Task: estimate the BEEF-vdW result for A15 V3Ge (space group Pm-3n, No. 223).
Answer: electronic density of states near the Fermi level (within about 0.4 eV) 1.319 states/eV per atom

Q: What does HISS give for Fe2Si3 (space group P-3m1, No. 164)?
A: The electronic density of states near the Fermi level (within about 0.4 eV) is 0.412 states/eV per atom.

Q: What does r2SCAN meta-GGA give for Sn3Ru8FeSc6 (space group Cm, No. 8) (close pair)?
A: The electronic density of states near the Fermi level (within about 0.4 eV) is 0.581 states/eV per atom, the spin polarization P close to the Fermi level is -7.27 %, the net spin magnetic moment per cell is 4.873 μB and the largest atomic spin magnetic moment is 2.853 μB.

Task: estimate the r²SCAN+rVV10 result for Mn at the Sn position (next to 2 Ge and 2 Sn) in Sn2Ge3 (space group C2, No. 5) (1 in 12).
Answer: electronic density of states near the Fermi level (within about 0.4 eV) 0.165 states/eV per atom, spin polarization P close to the Fermi level 25.78 %, net spin magnetic moment per cell 3.406 μB and largest atomic spin magnetic moment 4.007 μB